Computed values

C on N's site next to interstitial O in beta-Si3N4 (P63/m) (in its lowest form at each charge) was studied in r²SCAN (remark: its two charges lie on unlike sites or axes; not checked against measurements), where its charge-state transition level (1+/0) referenced to the VBM equals 0.58 eV, its pressure coefficient of the energy separation from the VBM up to the (+1/0) level equals -49 meV/GPa and its pressure coefficient of E_C − ε(+1/0) equals 64 meV/GPa.